Simulation summary

Q: What does WC give for Ge_C in monoclinic cadmium oxalate [P21/c] (1 in 8) (remark: doubtful: it includes the strain energy of another functional's geometry)?
A: The substitution energy E_sub is 1.08 eV.

Q: What does HSE12 give for the (11-20) surface of Ti2RhC [R-3m] (7.4 Å film)?
A: The theoretical Eg is 0.00 eV.

Q: What does PET-MAD-S 1.6 (machine-learned potential) give for hexagonal ScNbC2 [P63/mmc]?
A: The G_VRH is 114.0 GPa, the aggregate Young's modulus Y (VRH) is 289.5 GPa, the elastic constant C11 is 371.5 GPa, the elastic constant C12 is 109.2 GPa, the elastic constant C13 is 145.5 GPa and the elastic constant C33 is 343.5 GPa.

Q: What does r2SCAN give for neutral V_Mo (next to 2 Mo and 6 Ru) in rhombohedral W3Mo3Ru7 [R3m] (52-atom cell, from the pure elements)?
A: The energy of formation is 3.01 eV.